Computed values

Formula & Case & Theory & Remark & Result \\
\hline
amorphous oxide with a metal composition of In:Ga:Zn = 4:1:1 & O vacancy (charge +1) & r²SCAN & not checked against measurements; a learned potential made the glass; such forms are almost never the stable ones; most sites may ionize in a larger cell; some sites aren't minima in HSE06 & total In, Ga and H hyperfine broadening of the ESR signal (1σ), average of 12 sites 232.6 mT; SD of the complete ESR hyperfine pattern from In, Ga and H (minimum of 12 sites) 46.1 mT; SD of the complete ESR hyperfine pattern from In, Ga and H (maximum of 12 sites) 637.1 mT; 1σ spread over 12 sites in the rms width of the full EPR spectrum due to In, Ga and H hyperfine splittings 160.2 mT \\
low-density a-InGaZnO₄ model with ρ = 4.75 g·cm⁻³ & O vacancy with one H 3.1 Å away (charge 0; as H on metal; the missing O was bonded to 1 In, 1 Ga and 1 Zn; the metals nearest to the vacant site are In at 1.7 Å, Zn at 2.2 Å, Zn at 3.2 Å, In at 3.4 Å and Ga at 3.4 Å) & HSE06 on r2SCAN geometries & not checked against measurements; a learned potential made the glass; this form is never the stable one in HSE06 & standard deviation of the complete electron paramagnetic resonance line shape from hyperfine coupling to indium, gallium and hydrogen nuclei 597.3 mT; root-mean-square width of the entire electron spin resonance spectrum arising from indium, gallium and hydrogen hyperfine interactions (neglecting the nucleus that broadens it most) 12.0 mT; participation ratio P of the spin distribution (~170-atom cell, whole cell = 1) 0.021 \\